First-principles data

Q: What does r2SCAN give for an O atom (bonded to 3 In; 2.67 Å from the defect) at interstitial H (charge -1; as H on metal; nearest metals Zn at 1.7 Å, In at 2.1 Å, In at 2.2 Å, In at 3.0 Å and In at 3.0 Å) in amorphous In-Zn oxide (In:Zn = 2:1) (remark: not checked against measurements; a learned potential made the glass; usually not the lowest form at this charge; without the cell's charged background, about 0.2 eV higher per unit of positive charge; with the core hole its sign may differ)?
A: The initial-state contribution to the O 1s binding energy shift from the average over O atoms in the defect-free film is -0.31 eV and the O 1s binding energy shift without final-state effects, relative to the same atom in the absence of the defect is -0.14 eV.

Task: estimate the r2SCAN+rVV10//rev-vdW-DF2 result for the reaction CH4* → CH3* + H* on Ir(211) precovered with 8.2 CH3 per nm² (A = 1.09 nm²) (remark: not checked against measurements).
Answer: reaction energy for separately adsorbed reactants and products 0.55 eV

Task: estimate the DD-r2SCAN result for H_i in rhombohedral lanthanum aluminate (overall spin moment 1 μB when the defect charge is 0, 0 μB when it is -1) (remark: one charge is never the lowest (negative U); other motions may carry the capture; one vibration describes it poorly; such barriers missed their lab check, and real ones can be far lower).
Answer: Marcus barrier height for hole trapping at the defect with charge -1 0.55 eV

Task: estimate the DD-PBE0 on HSE06 geometries result for Cd on Ga's site next to Sc on Ga's site in wurtzite GaN (P63mc) (charge 0, spin 1/2, about Cs symmetry, nucleus: N with 2 Ga at 1.89 Å, 1 Sc at 2.04 Å and 1 Cd at 2.14 Å, 3.49 Å from the atom with the most spin).
Answer: isotropic part of the nitrogen-14 hyperfine tensor 1.25 MHz, axial part b of the ¹⁴N hyperfine interaction (A∥ = a_iso + 2b) 3.52 MHz, ¹⁴N NQCC -1.32 MHz and spin density integrated over the atom's Voronoi cell 0.066 electrons

Q: What does HSE06//r2SCAN+rVV10 give for the reaction HCl(g) → HCl(surface, split or whole) on (001) surface of monoclinic WO3, bare at first, then loaded with 2.8 HCl per nm² (cell area 1.08 nm²) (remark: not checked against measurements)?
A: The coverage-averaged reaction energy, 0 → this coverage is -0.45 eV and the mean reaction energy between 1.8 nm⁻² and this coverage is -0.47 eV.

Q: What does HSE06 on r2SCAN geometries give for an O atom (bonded to 1 In and 3 Zn; 3.81 Å from the defect) at interstitial H (charge +1; as a hydroxyl; nearest metals Zn at 2.3 Å, Zn at 2.4 Å, Zn at 2.5 Å, In at 2.6 Å and Zn at 2.7 Å) in amorphous In-Zn oxide (In:Zn = 1:2) (remark: such values missed their lab check; a learned potential made the glass; includes a lasting rearrangement of the glass)?
A: The NQCC C_Q for ¹⁷O is -2.48 MHz.

Q: What does HSE06 give for nitrogen substituting for oxygen near the interface of amorphous Al2O3 on amorphous InGa3Zn2O8 (1.2 Å from interface 1 in a-Al2O3, coordinated by 2 Al and 1 Ga) (remark: one site in one model; a metastable level; includes a wider rearrangement of the stack; not converged with the cell's size; this method missed its lab check)?
A: The Et − Ev (+3/+2), a-InGa3Zn2O8 is 1.17 eV, the EC − Et (+3/+2, a-InGa3Zn2O8) is 1.69 eV, the Et − Ev (+3/+2), a-Al2O3 is 0.89 eV and the EC − Et (+3/+2, a-Al2O3) is 4.55 eV.

Q: What does PBEsol on r2SCAN geometries give for Hf_Mo in dimolybdenum nitride (Mo2N) (I41/amd) (remark: not checked against measurements; the host's order may not be its lowest; the perfect host can distort, which makes this less sure; may not be converged with the cell's size)?
A: The defect formation energy of dissolved Hf, chemical potentials fixed by bulk Hf and bulk Mo is -1.91 eV.

Q: What does r2SCAN give for an O atom (bonded to 2 In, 1 Ga and 1 Zn; 3.49 Å from the defect) at an O vacancy with one H 2.3 Å away (charge -1; as H on metal; the missing O was bonded to 2 In and 2 Ga; the metals nearest to the vacant site are In at 1.8 Å, Ga at 2.2 Å, In at 2.4 Å, Ga at 2.4 Å and In at 2.8 Å) in amorphous InGaZnO_x (In/Ga/Zn molar ratio 3/2/1) (remark: not checked against measurements; a learned potential made the glass; metals trap two of the electrons, and in HSE06 such forms are almost never as stable as charge +1; without the cell's charged background, about 0.2 eV higher per unit of positive charge; with the core hole its sign may differ)?
A: The initial-state contribution to the O 1s binding energy shift from the average over O atoms in the defect-free film is 0.08 eV and the O 1s binding energy shift without final-state effects, relative to the same atom in the absence of the defect is -0.31 eV.

Task: estimate the DD-PBE0 result for interstitial O in amorphous In-Ga-Zn-O with an In:Ga:Zn atomic ratio of 10:1:1 (where, in charge state 0, a peroxide bond joins an O lying 2.23 and 2.25 Å from two In atoms to an O lying 1.97 Å from Zn and 2.26 and 2.41 Å from two In atoms) (remark: a learned potential made the glass; not checked against measurements, and a related check on crystals missed; a single hole may be bound too weakly; one site in one model).
Answer: defect correlation energy U_eff -0.53 eV

Task: estimate the HISS result for a Si dangling bond (backed by three O) with Al in place of the Si near the interface of SiO2 on Si0.75Ge0.25(001) strained to Si (3.6 Å into the amorphous SiO2 from interface 2) (remark: one site in one model; a hybrid's energy for a metal is a doubtful reference; not checked against measurements).
Answer: passivation reaction energy (negative if exothermic) exchanging atoms with fcc Al and Si (Fermi level at mid-gap of Si0.75Ge0.25) -2.26 eV

Q: What does HSE06 on r2SCAN geometries give for an In atom (bonded to 6 O at 2.02 to 2.38 Å) in amorphous oxide of In and Ga in the atomic ratio 3:1 (defect-free quenched configuration #8) (remark: such values missed their lab check, which had only other elements; a learned potential made the glass)?
A: The QCC C_Q for In-115 is -339 MHz.

Task: estimate the PBE0-D4//rev-vdW-DF2 result for the sublimation Tl4(OtBu)4(s) → Tl4(OtBu)4(g) (crystal of discrete molecules packed in P-43n, 8 f.u. in the primitive cell) (remark: the same calculation in rev-vdW-DF2 missed its lab check on differences between like compounds).
Answer: static energy of sublimation ΔE_sub, phonons and molecular vibrations excluded 122.9 kJ/mol, ΔH_subl at 298 K (est., static energy less 2RT) 117.9 kJ/mol and D4 dispersion contribution to the static sublimation energy 146.4 kJ/mol

Q: What does HSE06 give for Pb_Zr in monoclinic zirconia (P21/c) (charge -1, spin 1/2, about C1 symmetry, nucleus: Zr with 7 O at 2.00 to 2.28 Å, 3.95 Å from the atom with the most spin) (remark: this charge is never the stable one)?
A: The e²qQ/h (⁹¹Zr) is -27.9 MHz, the asymmetry parameter η is 0.85, the spin density integrated over the atom's Voronoi cell is 0.009 electrons, the spin-up minus spin-down s occupation in the atom's PAW sphere is 0.001 electrons and the d-orbital spin population in the atom's PAW sphere is 0.008 electrons.

Task: estimate the r2SCAN result for the (C_As + C_As) complex in CuAu-I ordered In0.5Ga0.5As (P-4m2) (In and Ga in alternate (001) planes (the real alloy is mostly random), charge +2, C1 symmetry, atom: the other of the defect's two C, with 1 C and 1 Ga as neighbours).
Answer: angle between the adjacent C–C and C–Ga bonds 156 deg

Task: estimate the rev-vdW-DF2//r2SCAN+rVV10 result for the reaction Zr* + 4 F* + 4 iPrOH(g) → Zr vacancy + Zr(OiPr)4(g) + 4 HF(g) at a top Zr atom (originally bonded to 6 F; already out on the surface, 6.4 Å from its lattice site) on fluorinated monoclinic ZrO2(-111), with 18.0 F per nm² (in a rebuilt form of the surface, 1.33 nm² cell) (remark: r2SCAN+rVV10 missed its lab check on which materials etch; the surface has many rebuilt forms, and lower ones may exist; the surface is metastable, as it has a lower form).
Answer: total reaction energy per atom removed 3.73 eV

Task: estimate the HISS result for interstitial H near the interface of SiO2 on relaxed Si0.5Ge0.5(001) (1.0 Å into amorphous SiO2 from interface 2, bonded to 1 Ge + 1 Si at charge +1 and to 1 Si at charge -1) (remark: one site in one model; shallow levels aren't counted).
Answer: equilibrium charge state with EF = E_VBM of Si0.5Ge0.5 1 e and stable defect charge state at EF = EC of Si0.5Ge0.5 -1 e

Task: estimate the r2SCAN+rVV10 result for an S atom (in F2S; bonded to 2 F, and to 2 N of the surface) of reacted SF6 (split into F2S (on N) and 4 × F (on Si)) on clean β-Si3N4(0001) surface (adsorbate coverage of 0.67 per nm²) (remark: the surface is metastable, as it has a lower form; other products may be lower).
Answer: shortest S-F bond distance 1.54 Å, largest bonded S–F distance 1.57 Å, distance from S to the nearest surface N atom 1.47 Å, longest adsorbate–surface S–N bond 1.49 Å and perpendicular height above the outermost heavy atom of the adsorbate-free substrate 1.0 Å

Q: What does r2SCAN+rVV10 give for one N2 molecule in amorphous ZrSiO4 (at one cell's bottleneck, in a ring of 2 Zr, 3 Si and 5 O atoms, centred 1.85 Å from the nearest atom of the undisturbed glass, closest contact N to O 2.26 Å, at the transition state) (remark: a learned potential made the glass)?
A: The total Bader charge of the molecule is -0.13 e, the bond distance within the molecule is 1.124 Å, the max. atomic displ. (host atoms) is 0.70 Å and the glass-network distortion energy ΔE_dist is 1.15 eV.

Q: What does r2SCAN give for an O vacancy with added F near the interface of Al-doped HfO2/SiO2 on Si(001) (0.5 Å into the amorphous SiO2 from interface 2, the first interface of SiO2 with HfO2) (remark: one site in one model; the passivant doesn't stay bonded at the defect; not checked against measurements)?
A: The binding energy of F relative to an interstitial F 1.5 Å into the amorphous SiO2, EF at midgap of Si (positive = bound) is 1.05 eV and the F binding energy (positive if bound) relative to interstitial F 1.5 Å into amorphous SiO2, Fermi level at the CBM of Si is 1.05 eV.

Task: estimate the ωB97M-V/SMD//B3LYP-D4 with no outer waters result for the aqueous conversion of [Ag(C3H2O4)2]³⁻ (linear, singlet, ligand bound by 2 carboxyl O) to [Ag(C3H2O4)2]³⁻ (seesaw, singlet, ligand bound by 4 carboxyl O) (ligand, in any protonation state: malonate) (remark: not checked against measurements).
Answer: standard ΔG at 25 °C 1.4 kJ/mol

Task: estimate the LDA result for antipolar o-Hf0.5Zr0.5O2 (Pbca) with 6.25% of cation sites occupied by Ge and 6.25% by Ce (σ = 0, single SQS configuration, Hf14Zr14Ge2Ce2O64) (remark: not checked against measurements).
Answer: E − E_Pca2_1 3.2 meV per formula unit

Q: What does r2SCAN ΔSCF give for a Ga atom (neighbours O at 1.82, 1.95 and 1.98 Å; H at 1.56 Å; nearest metal Zn at 3.08 Å; 1.56 Å from the defect) at an O vacancy holding one H (charge -1; as H on metal; the missing O was bonded to 3 Ga; nearest metals Ga at 1.7 Å, Ga at 2.0 Å, Ga at 2.2 Å, Ga at 3.0 Å and Zn at 3.3 Å) in a-InGaZnO4 (cooling rate 3 K/ps) (remark: not checked against measurements; a learned potential made the glass; metals trap two of the electrons, and in HSE06 such forms are almost never as stable as charge +1; without the cell's charged background, about 0.2 eV higher per unit of positive charge)?
A: The EB(Ga 2p) − ⟨EB(Ga 2p, defect-free film)⟩ is -0.36 eV.

Task: estimate the transition-state theory on HSE06-D3(BJ)//r2SCAN+rVV10 result for the reaction SiH3CH3(g) → SiH2CH3* + H* (dissociative adsorption) at the two atoms of one dimer (bare Ge and bare Ge) on clean, fully strained Ge0.875Sn0.125(001)-2×1, lattice-matched in plane to Ge (strain −1.9%) (surface supercell of 2.56 nm²) (remark: r2SCAN+rVV10 missed its lab check on barriers; a lower path may exist; one random arrangement of the alloy).
Answer: decadic logarithm of the rate per available site in 1/s, from the gas phase over the barrier, at 1 Torr and 300 °C 0.0, decadic logarithm of the rate per available site in 1/s, from the gas phase over the barrier, at 1 Torr and 400 °C 0.3, decadic logarithm of the rate per available site in 1/s, from the gas phase over the barrier, at 1 Torr and 500 °C 0.6, base-10 logarithm of the rate constant (s⁻¹) at 300 °C, with the adsorbed state as the initial state 5.4, base-10 logarithm of the rate constant (s⁻¹) at 400 °C, with the adsorbed state as the initial state 6.4 and base-10 logarithm of the rate constant (s⁻¹) at 500 °C, with the adsorbed state as the initial state 7.2

Task: estimate the r2SCAN-D4/SMD//B3LYP-D4 with 12 explicit outer waters result for the aqueous equilibrium [VO2(C4H6O6)(H2O)3]⁺ ⇌ [VO(C4H4O6)(OH)(H2O)2] + H2O + H⁺ (ligand, in any protonation state: L-tartrate) (remark: the same calculation in ωB97M-V/SMD missed its lab check; the method's mean absolute error on like measurements is 2.6 log units).
Answer: −log Ka at 25 °C -6.5

Q: What does r2SCAN+rVV10 give for a polar o-phase (Pca21) ZrO2 (001) film with 6 layers of metal ions and vacuum on both sides (c-axis polarization, 1×2 cell (53 Å²) containing 1 O vacancy and 2 La in place of Zr, the dopants in the outermost cation plane on the P+ side, with 2 OH⁻ adsorbed on P+ and 2 H⁺ on P−) (remark: not checked against measurements)?
A: The layer-resolved mean bond-vector change on doping, cation layer 1 from the positive polar surface is 0.88 Å, the layer-resolved mean bond-vector change on doping, cation layer 2 from the positive polar surface is 0.25 Å, the layer-resolved mean bond-vector change on doping, cation layer 3 from the positive polar surface is 0.08 Å, the layer-resolved mean bond-vector change on doping, cation layer 4 from the positive polar surface is 0.03 Å, the layer-resolved mean bond-vector change on doping, cation layer 5 from the positive polar surface is 0.02 Å and the layer-resolved mean bond-vector change on doping, cation layer 6 from the positive polar surface is 0.01 Å.

Task: estimate the r2SCAN+rVV10 result for the reaction B-O + CH3OH → B-OCH3 + H-O of one molecule with one B-O bond in B- and P-doped silica glass with B:P:Si = 3:2:14 (simulated as Si28B6P4O75) (at one 1.35 Å bond picked as typical, with the attacked B bonded to 3 O, and the leaving O to 1 B and 1 Si at an angle of 149° to the bond, before the molecule comes) (remark: the glass is a bond-switching model).
Answer: net atomic charge on the attacked B (Bader) 2.44 e and net atomic charge of the leaving O from Bader analysis -1.63 e

Q: What does r2SCAN give for an O atom (bonded to 1 In and 3 Ga at 1.82 to 2.34 Å) in amorphous InGaZnO_x (In/Ga/Zn molar ratio 1/4/1) (defect-free quenched configuration #3) (remark: such values missed their lab check; a learned potential made the glass)?
A: The NQCC C_Q for ¹⁷O is -3.64 MHz and the electric field gradient asymmetry parameter is 0.72.

Task: estimate the HSE06 on r2SCAN geometries result for a Ga atom (bonded to 4 O; 3.46 Å from the defect) at an O vacancy holding one H (charge +1; as H on metal; the missing O was bonded to 3 Ga; nearest metals Ga at 1.8 Å, Ga at 1.9 Å, Ga at 2.9 Å, Ga at 3.5 Å and Zn at 3.5 Å) in amorphous oxide of Ga and Zn in the atomic ratio 2:1 (remark: such values missed their lab check; a learned potential made the glass; the sign means little, as η is near 1).
Answer: quadrupole interaction constant C_Q of the ⁷¹Ga nucleus -8.2 MHz

Task: estimate the optB88-vdW//rev-vdW-DF2 result for the reaction CH3CH* → CH3C* + H* on Ni/Si-terminated NiSi(010) (axes b < a < c) (remark: not checked against measurements).
Answer: reaction energy for separately adsorbed reactants and products 0.24 eV

Task: estimate the r2SCAN on HSE06 geometries result for the (Ti_Al + S_N) complex in aluminum nitride (AlN) (charge +1, spin 1/2, about Cs symmetry, nucleus: N with 3 Al at 1.86 to 1.88 Å and 1 Ti at 1.99 Å, 1.99 Å from the atom with the most spin, mean of 2 alike) (remark: in a test radical the isotropic part was over 25% off the all-electron value).
Answer: isotropic part of the nitrogen-14 hyperfine tensor -0.66 MHz and axial part b of the ¹⁴N hyperfine interaction (A∥ = a_iso + 2b) 1.47 MHz

Task: estimate the ωB97M-V//ωB97X-D3(BJ) result for the gas-phase dissociation Cu(nacnac)(C2H4)⁺ → Cu(nacnac)⁺ + C2H4 (nacnac: N,N'-dimethyl-2,4-pentanediiminato) (remark: not checked against measurements).
Answer: dissociation energy at 0 K 1.50 eV